Computed values

ferroelectric NbLiO3 [#161], Mn_Nb defect
functional: HSE06 hybrid DFT
remark: this method missed its lab check on levels
emission FWHM at room temperature for hole capture in charge state -2: 0.76 eV

ordered Ga0.125Al0.875N [#8], Li_Ga defect, atomically ordered alloy
functional: HSE06 hybrid DFT
emission bandwidth at room temperature for electron capture by a center of charge -1: 0.62 eV

YAl3N4 [Cm], vanadium (V, which isn't a vacancy) on Y's site, an ordered alloy
functional: DD-RSH-CAM
remark: this method missed its lab check on levels
emission FWHM at room temperature for hole capture in charge state 0: 0.67 eV

ordered In0.25Al0.75P [#215], Cu_In defect, atomically ordered alloy
functional: DD-RSH-CAM
remark: this method missed its lab check on levels
emission FWHM at room temperature for hole capture in charge state -2: 0.24 eV

ordered In0.25Al0.75As [#215], Cu_Al defect, atomically ordered alloy
functional: DD-RSH-CAM
remark: this method missed its lab check on levels
emission bandwidth at room temperature for electron capture by a center of charge -1: 0.21 eV

rutile MgF2 [P42/mnm], Nb on Mg's site
functional: HSE06 hybrid DFT
emission bandwidth at room temperature for electron capture by a center of charge +2: 0.88 eV

tetragonal PbTiO3 [P4mm], Fe on Pb's site
functional: DD-RSH-CAM
remark: this method missed its lab check on levels
emission bandwidth at room temperature for electron capture by a center of charge +1: 0.64 eV

ordered In₀.₇₅Al₀.₂₅As [P-43m], Bi on the Al site, ordered alloy
functional: DD-RSH-CAM
emission FWHM at room temperature for hole capture in charge state 0: 0.19 eV

zinc-blende GaP [F-43m], Ca on Ga's site
functional: DD-RSH-CAM
remark: a charge may not be stable; this method missed its lab check on levels
emission bandwidth at room temperature for electron capture by a center of charge 0: 0.31 eV

zinc-blende ZnS [#216], Te_S defect
functional: DD-RSH-CAM
emission bandwidth at room temperature for electron capture by a center of charge +1: 0.37 eV

MgZn3Se4 [P-43m], Ti on Zn's site, an ordered alloy
functional: HSE06 hybrid DFT
remark: this method missed its lab check on levels
emission FWHM at room temperature for hole capture in charge state 0: 0.33 eV

AlAs, Mo_Al defect
functional: HSE06 hybrid DFT
emission FWHM at room temperature for hole capture in charge state 0: 0.29 eV

ordered Ga0.5Al0.5Sb [#115], Mo_Ga defect, atomically ordered alloy
functional: DD-RSH-CAM
emission bandwidth at room temperature for electron capture by a center of charge +1: 0.22 eV

ordered In0.125Al0.875N [#8], vanadium substituting for indium, atomically ordered alloy
functional: HSE06 hybrid DFT
remark: this method missed its lab check on levels
emission FWHM at room temperature for hole capture in charge state 0: 0.64 eV

Al7BN8 [#8], K_B defect, atomically ordered alloy
functional: HSE06 hybrid DFT
remark: not converged with the cell's size
emission bandwidth at room temperature for electron capture by a center of charge -1: 0.66 eV

zinc-blende BP [#216], Mn_i defect
functional: DD-RSH-CAM
remark: a lower state may be missing; this method missed its lab check on levels
emission bandwidth at room temperature for electron capture by a center of charge +2: 0.22 eV

ordered Hf0.5Zr0.5O2 [#4], Pd_i defect, atomically ordered alloy
functional: DD-RSH-CAM
remark: a lower state may be missing; this method missed its lab check on levels
emission bandwidth at room temperature for electron capture by a center of charge +2: 0.81 eV